* 4H-SiC (P63mc) with As on 1.56% of the C sites (7.6×10²⁰ cm⁻³), periodic array of neutral dopants, site beside 4 Si (hexagonal), at the undoped r2SCAN lattice, site symmetry 3m, no spin-orbit coupling: LAK on r2SCAN geometries (remark: not checked against measurements; another form is close in energy, and other methods may prefer it; the Fermi level is uncertain) E_F relative to the CB edge 0.297 eV
* TiN(111)/monoclinic HfO2(001)/TiN(111) capacitor, Ti atom (bonded to 1 O at 2.00 Å and 3 N at 2.01 to 2.09 Å; in the electrode's outer plane) in a stack: LAK ΔSCF on r2SCAN geometries (remark: atoms' shifts narrowly missed their lab check; one small model of the interface) Ti 2p3/2 CEBE (zero at E_F, scale calibrated to one measured line) 454.45 eV, shift in Ti 2p binding energy from its average over the electrode's interior titanium atoms -0.64 eV
* rutile SnO2 in #136, Zn_{Sn} defect, q = -2: GGA-PBEsol on-site force constant of Zn along the softest direction 5.3 eV/Å², intermediate principal on-site spring constant k_mid of zinc 7.4 eV/Å², on-site spring constant k_max of zinc in the direction of greatest stiffness 11.4 eV/Å²
* gaseous Pt(allyl)2, name: bis(allyl)platinum: ωB97M-V//ωB97X-D3(BJ) (remark: not checked against measurements; the ion is at best metastable) adiabatic electron affinity (AEA) for forming the rearranged anion -0.27 eV, vertical detachment energy of the rearranged negative ion 0.25 eV
* pristine Al(111), surface Al atom (bonded to 6 Al, and to Cl of the adsorbate; 0.4 Å above the adsorbate-free surface's top heavy atom) beside adsorbed atomic Cl, adsorbed at a surface density of 0.91 × 10¹⁴ per cm²: r2SCAN ΔSCF on r2SCAN+rVV10 geometries (remark: its lab check passed, but had no case like this) aluminum 2p3/2 electron binding energy below the Fermi level after calibration against a single experimental peak 73.02 eV, Al 2p3/2 relative binding energy (substrate line set to zero) 0.37 eV, initial-state term of ΔE_B(Al 2p3/2) relative to the substrate line 0.30 eV, core-hole screening contribution to the Al 2p3/2 BE shift relative to the substrate signal 0.07 eV
* OH adsorbed on Ir(111) already carrying 11.6 F adatoms per square nanometre, lateral cell area: 1.03 nm²: rev-vdW-DF2 closest O(ads)–Ir(surf) contact 2.10 Å, r(O–H) within the adsorbate 1.01 Å
* ClF3 on Si(100)(2×1) with a single NH2 and a single H on each dimer, the NH2 groups aligned on one side of the row, molecularly adsorbed at 0.85 per nm²: ωB97M-V//r2SCAN+rVV10 (remark: not checked against measurements; at best metastable, as a reacted form is lower in r2SCAN+rVV10) binding energy to the surface (negative if bound) -0.65 eV
* C at the (10-11)[1-210] symmetric tilt boundary in hexagonal close-packed Ru, interstitially segregated, 2.53 solute atoms per square nanometre: LAK + Landauer transport (remark: the same calculation in r2SCAN missed its lab check on pure metals' clean boundaries; may not be converged) excess specific resistance relative to the clean boundary 0.175 fΩ m², resistance–area product (RA) 0.463 fΩ m², mean electron reflectivity 43.0 %, Landauer–Büttiker conductance per unit area 0.9289 ×10¹⁵ S/m²
* the gas-phase dissociative electron attachment e⁻ + LaHCl2 → LaHCl + Cl⁻: ωB97M-V//ωB97X-D3(BJ) (remark: not checked against measurements) thermodynamic threshold (T = 0 K) 1.83 eV
* unimolecular decomposition of SiH2Cl(g) to SiHCl(g) and H(g): r2SCAN-D4//ωB97X-D3(BJ) (remark: not checked against measurements) bond dissociation energy at 0 K 2.75 eV
* the gas-phase reaction Al(N(CH3)2)2(Me-amd) → Al(CH3NC(CH2)NCH3)(N(CH3)2) + HN(CH3)2, Me-amd: N,N'-dimethylacetamidinate: r2SCAN+rVV10//PBE0-D3(BJ) (remark: the same calculation in ωB97M-V missed its lab check on main-group barriers; the saddle lies below the separated products) enthalpy barrier at 298 K for one step 155.7 kJ mol⁻¹
* a-InGaZnO (In:Ga:Zn = 3:1:1), O atom (bonded to 3 In; 3.46 Å from the defect) at interstitial H (charge +1; as a hydroxyl; nearest metals Zn at 2.5 Å, In at 2.7 Å, Zn at 2.7 Å, In at 2.8 Å and Zn at 2.8 Å): HSE06 on r2SCAN geometries (remark: such values missed their lab check; a learned potential made the glass) ¹⁷O quadrupolar coupling constant C_Q 4.85 MHz
* a-InGaZnO4 (low density, 4.75 g/cc), O atom (bonded to 1 In and 2 Ga; 3.52 Å from the defect) at interstitial H (charge -1; as H on metal; nearest metals Ga at 1.5 Å and In at 3.3 Å): HSE06 on r2SCAN geometries (remark: such values missed their lab check; a learned potential made the glass; usually not the lowest form at this charge) ¹⁷O quadrupolar coupling constant C_Q 5.59 MHz
* amorphous In-Ga-Zn oxide (In:Ga:Zn = 1:1:2), H atom (neighbours Zn at 1.68 Å (which has 3 O), In at 1.97 Å (4 O); nearest O at 2.50 and 2.56 Å) at interstitial H (charge -1; as H on metal; nearest metals Zn at 1.7 Å, In at 2.0 Å, Zn at 2.5 Å, Ga at 3.1 Å and Zn at 3.1 Å): LAK on r2SCAN geometries (remark: such values missed their lab check, which had only other elements; a learned potential made the glass; usually not the lowest form at this charge; the sign means little, as η is near 1) NQCC C_Q for ²H 0.039 MHz, electric-field-gradient (EFG) asymmetry η 0.94
* isolated neutral V–Ga atom pair, head-on impact, CM-frame energies, lowest electronic state obtained: scalar-relativistic CCSD(T) (remark: not checked against measurements; less sure, as one determinant describes the pair poorly) r_min(E = 10 eV) 1.524 Å
* the reaction Al(acac)(CH3)* → Al(acac)* + CH3* on Co(0001), acac: acetylacetonate: harmonic transition-state theory on optB88-vdW//rev-vdW-DF2 (remark: the same calculation in rev-vdW-DF2 missed its lab check on barriers) base-10 logarithm of the forward reaction rate constant in s⁻¹ at 200 °C 1.9, base-10 logarithm of the forward reaction rate constant in s⁻¹ at 300 °C 3.8, base-10 logarithm of the forward reaction rate constant in s⁻¹ at 400 °C 5.0, log10 of the reverse rate coefficient in s⁻¹ per surface site at 300 °C, for unit coverages of the reacting species 3.1
* bare Mo(110) surface, reaction Ru(tmm)(CO)3 → Ru(tmm)(CO)2* + CO* (Ru(tmm)(CO)3 = tricarbonyl(trimethylenemethane)ruthenium) at a full inhibitor layer of bis(dimethylamino)dimethylsilane (bound by SiMe2(NMe2)2 → SiC6H17N2* + ½ H2; 2.0 per nm²), less one molecule per cell,, slab cell with a surface area of 1.54 nm²: r2SCAN+rVV10 (remark: not checked against measurements; the inhibitors move aside, over an unknown barrier) reaction energy to the adsorbed products, relative to the separated reactants -5.02 eV
* isolated neutral Al–Kr atom pair, lowest state found, E_int/V_nn, with V_nn the nuclear repulsion energy: scalar-relativistic r2SCAN (remark: not checked against measurements) ratio of the interatomic potential to the unscreened nuclear Coulomb repulsion at 1.1 Å 0.0113, ratio of the interatomic potential to the unscreened nuclear Coulomb repulsion at 1.2 Å 0.00863, ratio of the interatomic potential to the unscreened nuclear Coulomb repulsion at 1.3 Å 0.00652, ratio of the interatomic potential to the unscreened nuclear Coulomb repulsion at 1.4 Å 0.00488, ratio of the interatomic potential to the unscreened nuclear Coulomb repulsion at 1.5 Å 0.00362, ratio of the interatomic potential to the unscreened nuclear Coulomb repulsion at 1.6 Å 0.00269
* chlorinated (-111) surface of monoclinic HfO2 with terminal and bridging Cl coverages of 2.3 and 6.9 nm⁻², respectively, butanethiol adsorbed, slab cell with a surface area of 1.31 nm²: optB88-vdW//r2SCAN+rVV10 (remark: not checked against measurements; includes the strain of a crowded layer) energy of molecular adsorption, with negative values meaning bound -0.64 eV
* hydroxylated α-Al2O3(0001) with a bridging OH density of 15.3 nm⁻², band of the O-H stretch of weakly hydrogen-bonded OH bonded to two Al and Mo (one mode per cell) at the reacting site after the step O-H* + O-MoF5* → (O)2MoF4* + HF (earlier: MoF6 binds at O-H and loses F as HF), A_cell = 1.4 nm²: r2SCAN+rVV10 (remark: the product may have lower forms) average bond length for the stretching mode 0.963 Å, Cartesian interatomic force constant along the bond 48.4 eV/Å², H-bond length d(H···O) 2.30 Å
* a-InGaZnO (In:Ga:Zn = 3:1:2), In atom (neighbours O at 2.05, 2.13 and 2.18 Å; nearest metal Zn at 2.91 Å; 1.82 Å from the defect) with the most spin in its sphere at an O vacancy (charge +1; the missing O was bonded to 1 In, 2 Ga and 1 Zn; nearest metals In at 1.8 Å, Ga at 2.1 Å, Zn at 2.1 Å, Ga at 2.2 Å and In at 3.8 Å): HSE06 on r2SCAN geometries (remark: not checked against measurements; a learned potential made the glass; it may ionize in a larger cell; this method's Ga and In couplings were 30 to 70% too small in two measured radicals; the isotropic part lacks core polarization; this form is never the stable one in HSE06) isotropic part of the ¹¹⁵In hyperfine tensor 5913 MHz, ¹¹⁵In hyperfine interaction along the principal axis of weakest coupling 5819 MHz, middle eigenvalue of the In-115 hyperfine matrix (ordered by magnitude) 5823 MHz, ¹¹⁵In A-tensor principal value (largest by absolute value) 6096 MHz
* adsorbed TiBr4 + adsorbed Al → adsorbed TiBr3 + adsorbed AlBr on Al-terminated Al3Ti(110): r2SCAN+rVV10//rev-vdW-DF2 (remark: the same calculation in rev-vdW-DF2 missed its lab check; may include the slab's own magnetism; the program warned about an electronic state) barrier height from the separately adsorbed reactants 0.61 eV
* gas-phase insertion reaction of SiH2 with TaF5 giving Ta(SiH2F)F4: ωB97X-D3(BJ) reaction entropy ΔS_r (298 K, 1 bar) -136.5 J/(mol K), zero-point vibrational energy contribution to the heat of reaction 16.0 kJ mol⁻¹
* cyclo[CCCHCHCH](a) → CCHCHCHC(a) step on a CoAl(110) slab with mixed Al–Co termination: rev-vdW-DF2 (remark: not checked against measurements) reaction energy with each species adsorbed separately -1.17 eV